Calculated properties

Task: estimate the HSE06+D3 result for UB4 (#127).
Answer: spin moment of uranium 1.74 μB